crystal & space group & case & measured & method & result \\
\hline
PdNi$_{2}$Cd$_{3}$ & P4/mmm, #123 & - & - & SevenNet-0 (machine-learned potential) & maximum zone-centre phonon frequency ω$_{max}$ of the modelled cell 194.9 cm⁻¹ \\
tetragonal BaO2 & I4/mmm & - & static permittivity = 10.7 (C11, at 2 MHz) & r²SCAN & ε$_{s}$ 14 \\
Mo3SSe5 & P3m1 & - & - & r2SCAN+rVV10 & atomic volume 20 Å3/atom \\
MoTiSiC$_{3}$ & P3m1, #156 & - & - & vdW-DF2 & mean density of states in a window of roughly ±0.2 eV centred on E$_{F}$ 0.524 states/eV per atom \\
Cs3KRb2Au3Cl3 & Cm & - & - & r²SCAN & atomic volume 41 Å3/atom \\
BaIr2Pd & R3m & - & - & r2SCAN+rVV10 & mean density of states in a window of roughly ±0.2 eV centred on E$_{F}$ 1.004 states/eV per atom; average Fermi velocity 2.470 10⁵ m/s \\
Ni$_{3}$InSn$_{2}$ & R32, #155 & - & - & SevenNet-l3i5 (machine-learned potential) & bulk elastic modulus 111 GPa \\
Ca$_{4}$ZnO$_{5}$ & I4, #79 & - & - & HSE06 & unit-cell edge length a 7.390 angstrom; lattice parameter c 4.784 angstrom; density 3.886 g/cm3; mean nearest-neighbour (NN) spacing 2.241 angstrom; shortest Zn–neighbor distance in the first coordination shell 2.050 angstrom; distance from zinc to the furthest atom in its first coordination sphere 2.255 angstrom \\
Cd$_{2}$HgZnS$_{4}$ & P3m1, #156 & - & - & r²SCAN & hole effective mass (harmonic mean over directions) 0.343 m₀ \\
EuAgSF & P4/nmm & - & - & r²SCAN & atomic volume 18 Å3/atom \\
BeCd2STe2 & I-4m2 & - & - & PET-OMAD-S (machine-learned potential) & elastic stiffness c44 27.23 GPa; Poisson's ratio (Hill) 0.323; longitudinal wave speed c$_{L}$ in a polycrystal 3.818 km/s; aggregate shear-wave velocity V$_{S}$ 1.952 km/s; Debye temperature Θ$_{D}$ from the average sound velocity 217.8 K \\
In$_{3}$Al$_{2}$AsSb$_{4}$ & R3m, #160 & under biaxial strain of -2% in the (10-10) plane & - & r²SCAN & lowest ω$_{opt}$(Γ) (< 0 if imaginary) 26.75 cm⁻¹ \\